First-principles data

clean amorphous HfO2 surface after O-to-S exchange at 10.0 sites per nm², 1.20 nm² surface cell / rev-vdW-DF2//r2SCAN+rVV10 (remark: a rebuilt layer, which a real surface needn't reach; one patch of a glass that a learned potential made; the slab may be too thin) / shift of the vacuum level from the unmodified surface (against the potential deep in the slab) 1.33 eV